First-principles data

- tetragonal GaNi2Pt (space group I-4m2): r²SCAN (remark: without LO-TO splitting) top optical phonon 244 cm⁻¹